First-principles data

1. MnF2 (Fd-3m): r²SCAN+U heat of formation -2.72 eV atom⁻¹ [observed: MnF2 (P42/mnm): formation enthalpy = -803 kJ/mol (298 K)]
2. ScAsO₄·H₂O (C2/c): r²SCAN+rVV10 heat of formation -2.01 eV atom⁻¹
3. CuBr₂ (P2₁/c): r²SCAN+rVV10 heat of formation -0.40 eV atom⁻¹ [observed: CuBr2 (C2/m): formation enthalpy = -33.4 kcal/mol (298 K)]
4. BaCo4InO7 (F-43m): r²SCAN+U heat of formation -1.63 eV atom⁻¹
5. Cs₂CaVI₆ (Fm-3m): GGA-PBE heat of formation -1.23 eV atom⁻¹
6. BiCr₂O₆ (P-31m): r²SCAN+U heat of formation -1.74 eV atom⁻¹
7. Li₃NiCu₅Ge₃ (P4/nmm): r²SCAN heat of formation -0.19 eV atom⁻¹
8. Li₂AlSi (F-43m): GGA-PBE heat of formation -0.07 eV atom⁻¹
9. Zn₃CrTe₄ (I2₁3): r²SCAN heat of formation -0.45 eV atom⁻¹
10. CsBiTe₂ (R-3m): GGA-PBE heat of formation -0.63 eV atom⁻¹
11. CaAl₃ (Pm-3m), spin polarization neglected: r²SCAN heat of formation -0.14 eV atom⁻¹
12. La₂MnO₄ (I4/mmm): r²SCAN heat of formation -3.09 eV atom⁻¹
13. CaBiS₂Cl (Pnma): r²SCAN+rVV10 heat of formation -1.56 eV atom⁻¹
14. GdZn₃ (Pm-3m): r²SCAN heat of formation -0.19 eV atom⁻¹
15. Y₂Pt₃Zn (P2₁/m): r²SCAN heat of formation -1.11 eV atom⁻¹
16. La₂PdCuGe₆ (P4mm): r²SCAN heat of formation -0.58 eV atom⁻¹
17. RbY₂Cl₇ (Cmmm): r²SCAN heat of formation -2.57 eV atom⁻¹
18. Sc₂BeGeSi (Cmmm): r²SCAN heat of formation -0.61 eV atom⁻¹
19. Na₅TlSe₄ (I222): r²SCAN+rVV10 heat of formation -1.00 eV atom⁻¹
20. Ag₃Zn₂Cl₁₀ (R-3): r²SCAN+rVV10 heat of formation -0.78 eV atom⁻¹
21. Tl₂HgHfTe₄ (I-42m): r²SCAN heat of formation -0.52 eV atom⁻¹
22. C2O2N2S2 (C2/c): r²SCAN+D4 heat of formation -0.15 eV atom⁻¹
23. LaCuSb₂ (P4/nmm): r²SCAN+rVV10 heat of formation -0.84 eV atom⁻¹
24. ZnSn₂Cl₆ (P2₁/c): r²SCAN+rVV10 heat of formation -1.26 eV atom⁻¹
25. SrFeSn₂O₆ (P6₃/mcm): r²SCAN+U heat of formation -2.11 eV atom⁻¹
26. TlOsO3 (R-3): vdW-DF-cx heat of formation -0.93 eV atom⁻¹
27. cubic perovskite TlNiF₃: r²SCAN heat of formation -2.14 eV atom⁻¹
28. ZrBr₂ (P6₃/mmc): r²SCAN+rVV10 heat of formation -1.52 eV atom⁻¹ [observed: ZrBr2 (phase not stated): formation enthalpy = -96.7 kcal/mol (298 K)]
29. Cs₄BiCl (I4₁/amd): r²SCAN+rVV10 heat of formation -1.05 eV atom⁻¹
30. La3FeGe5 (C2/m): r²SCAN heat of formation -0.65 eV atom⁻¹
31. SrAu₂In₂ (Pnma): r²SCAN heat of formation -0.64 eV atom⁻¹
32. KAgNiF₆ (F-43m): r²SCAN+U heat of formation -2.01 eV atom⁻¹